{"compound": "BaAg₂MnV₂O₈", "space_group": "P3̄", "method": "r2SCAN+U", "bipolar splitting [eV]": 0.00}